DFT results

Formula & Space group & Case & Theory & Remark & Result \\
\hline
one calcium atom on an unsupported 1H-WSe2 monolayer with two neighbouring columns of selenium removed & - & where the adatom comes to rest & r²SCAN+rVV10 & - & Bader charge of Ca 1.45 e; Hirshfeld moment on Ca 0.00 μB; M_tot 0.0 μB; shortest calcium–selenium distance 2.90 Å; shortest calcium–tungsten distance 3.03 Å \\
tantalum(IV) carbide (TaC) & Fm-3m, #225 & Ca diffusing by the vacancy mechanism, Ta-site substitutional–vacancy pair, vacancy also on the Ta site & r2SCAN meta-GGA & - & Bader atomic charge of calcium in the transition-state configuration 1.28 e; magnetic moment of Ca at the transition state 0 μB; saddle-point relaxation volume 12.0 Å3; nearest calcium-carbon distance at the transition state 2.31 Å \\
niobium trialuminide (NbAl3) & I4/mmm, #139 & Ca substitutional on Al, lowest-energy inequivalent site & r2SCAN meta-GGA & - & Bader charge on Ca 1.06 e; atomic magnetic moment of calcium 0 μB; trace of the relaxation volume tensor 13.5 Å3; closest Ca-Nb contact 2.85 Å; closest Ca-Al contact 2.93 Å \\
Ru2Al3 & I4/mmm, #139 & Ca diffusing by the vacancy mechanism, Al-site substitutional–vacancy pair, vacancy also on the Al site & r2SCAN meta-GGA & - & Bader atomic charge of calcium in the transition-state configuration 1.07 e; magnetic moment of Ca at the transition state 0 μB; saddle-point relaxation volume 5.2 Å3; nearest calcium-ruthenium distance at the transition state 2.64 Å; nearest calcium-aluminum distance at the transition state 2.71 Å \\
Ta & Im-3m & Ca migration by the vacancy mechanism, on Ta's site, paired with a vacancy of Ta & r2SCAN meta-GGA & - & net atomic charge of Ca from Bader analysis, lowest-energy state 1.10 e; magnetic moment of the calcium atom in the minimum-energy configuration 0 μB; relaxation volume Ω_rel of the lowest-energy state 0.0 Å3; nearest calcium-tantalum separation in the lowest-energy state 2.90 Å \\
AlN & F-43m & Ca on Al's site at the intrinsic stacking fault on (111), charge -1 & r²SCAN (VASP) & - & calcium Bader net charge at the nearest site to the fault plane 1.4 e; minimum Ca–N separation for the site nearest the fault plane 2.192 Å; Ca off-site displacement (site nearest the fault plane) 0.04 Å; Bader charge on Ca in the bulk-like region far from the fault 1.4 e; shortest nearest-neighbour distance d(Ca–N) at a site remote from the fault 2.192 Å; off-site shift Δr(Ca) at a site remote from the fault 0.01 Å \\
AuAl2 & Fm-3m & Ca migration by the vacancy mechanism, on Al's site, paired with a vacancy of Al & r2SCAN meta-GGA & - & Bader atomic charge of calcium in the transition-state configuration 1.38 e; magnetic moment of Ca at the transition state 0 μB; saddle-point relaxation volume 12.0 Å3; nearest calcium-gold distance at the transition state 2.75 Å; nearest calcium-aluminum distance at the transition state 3.12 Å \\
IrO2 & P42/mnm & Ca migration by the vacancy mechanism, on Ir's site, paired with a vacancy of Ir & r2SCAN meta-GGA & a structure wasn't relaxed in its final electronic state & Bader atomic charge of calcium in the transition-state configuration 1.60 e; magnetic moment of Ca at the transition state 0 μB; saddle-point relaxation volume 9.6 Å3; nearest calcium-oxygen distance at the transition state 2.17 Å \\
Ag & Fm-3m & Ca on Ag's site & r2SCAN meta-GGA & - & Bader charge on Ca 1.35 e; atomic magnetic moment of calcium 0 μB; trace of the relaxation volume tensor 10.1 Å3; closest Ca-Ag contact 2.98 Å \\
TaN & P-6m2 & Ca on Ta's site & r2SCAN meta-GGA & a structure wasn't relaxed in its final electronic state & Bader charge on Ca 1.22 e; atomic magnetic moment of calcium 0.05 μB; trace of the relaxation volume tensor 4.2 Å3; closest Ca-N contact 2.32 Å; closest Ca-Ta contact 2.88 Å \\